{"formula": "amorphous InGaZnO4 (cooled at 3 K/ps)", "case": "O atom (bonded to 1 In, 1 Ga and 1 Zn; 2.98 Å from the defect) at an O vacancy holding one H (charge -1; as H on metal; the missing O was bonded to 2 In and 1 Zn; nearest metals Zn at 1.4 Å, Ga at 1.5 Å, In at 2.4 Å, Zn at 2.9 Å and Zn at 3.5 Å)", "xc": "r2SCAN meta-GGA", "remark": "such values missed their lab check; a learned potential made the glass; metals trap two of the electrons, and in HSE06 such forms are almost never as stable as charge +1", "quadrupole coupling C_Q of ¹⁷O [MHz]": 4.16, "field-gradient asymmetry η": 0.53}